PET-MAD-S 1.6 (machine-learned potential) gives ordered Ta<sub>0.5</sub>Nb<sub>0.5</sub>P [Imm2, orthorhombic] ((010)-plane biaxial strain: -2%) an E<sub>strain</sub> of 12.68 meV/atom and an avg. in-plane stress (+ = tension) of -6.504 GPa.

PET-MAD-S 1.6 (machine-learned potential) predicts that Hf<sub>2</sub>Ni<sub>3</sub>Si<sub>4</sub> [Cmce, orthorhombic] ((001)-plane biaxial strain: +2%) has an E<sub>strain</sub> of 10.15 meV/atom and an avg. in-plane stress (+ = tension) of 5.931 GPa.